Computed values

Task: estimate the DFT (PBE) result for YInGa2O6 (Cm) (+1.2% axial strain in the [100] direction).
Answer: energy relative to the unstrained cell 0.564 meV/atom and uniaxial stress, positive in tension 1.336 GPa

Q: What does PET-OMAD-S (machine-learned potential) give for AgCuAl (P3m1) (uniaxially strained by +2.4% along [0001], zero transverse strain)?
A: The energy relative to the unstrained cell is 5.308 meV/atom and the uniaxial stress, positive in tension is 4.718 GPa.

Q: What does PET-OMAD-S (machine-learned potential) give for YZnPO (R-3m) (+0.8% biaxial strain in the (10-10) plane)?
A: The energy relative to the unstrained cell is 1.248 meV/atom and the mean in-plane stress, positive in tension is 1.535 GPa.

Task: estimate the MACE-MPA-0 (machine-learned potential) result for WMoN2 (P63/mmc) (+1% axial strain in the [1-100] direction).
Answer: energy relative to the unstrained cell 1.698 meV/atom and uniaxial stress, positive in tension 5.442 GPa

Q: What does SevenNet-l3i5 (machine-learned potential) give for FeIrMn2 (Fm-3m) (+1% axial strain in the [001] direction)?
A: The energy relative to the unstrained cell is 0.674 meV/atom and the uniaxial stress, positive in tension is 1.690 GPa.

Q: What does SevenNet-l3i5 (machine-learned potential) give for Ti3Al5 (Pmmm) (uniaxially strained by +2% along [100], zero transverse strain)?
A: The energy relative to the unstrained cell is 3.046 meV/atom and the uniaxial stress, positive in tension is 3.005 GPa.

Task: estimate the MACE-MPA-0+D3(BJ) (machine-learned potential) result for MgZn6O7 (C2/m) (+2.4% uniaxial strain along [010]).
Answer: energy relative to the unstrained cell 3.549 meV/atom and uniaxial stress, positive in tension 4.684 GPa

Q: What does PET-OMat-S (machine-learned potential) give for Si3Ge2Sn (Imm2) (+1% biaxial strain in the (001) plane)?
A: The energy relative to the unstrained cell is 1.530 meV/atom and the mean in-plane stress, positive in tension is 1.024 GPa.

Q: What does DFT (PBE) give for Mg2ScGa3O8 (Cm) (-0.75% isotropic strain within the (001) plane)?
A: The energy relative to the unstrained cell is 0.894 meV/atom and the mean in-plane stress, positive in tension is -1.531 GPa.

Q: What does PET-MAD-S 1.6 (machine-learned potential) give for NiZnInBi (P3m1) (+0.5% isotropic strain within the (0001) plane)?
A: The energy relative to the unstrained cell is 0.409 meV/atom and the mean in-plane stress, positive in tension is 0.636 GPa.

Q: What does DFT (PBEsol) give for Ba2AlTaO6 (P4/mmm) (+1% isotropic strain within the (100) plane)?
A: The energy relative to the unstrained cell is 2.281 meV/atom and the mean in-plane stress, positive in tension is 3.114 GPa.

Task: estimate the GFN1-xTB (tight binding) result for Co2NiSi6 (P-3m1) (shear strain of +5.4% between the [1-100] and [11-20] directions).
Answer: energy relative to the unstrained cell 5.414 meV/atom and shear stress 2.258 GPa